Computed values

ZnO, film with its surfaces parallel to the (10-10) planes, film thickness ~11 Å by PBE → ionization potential 5.82 eV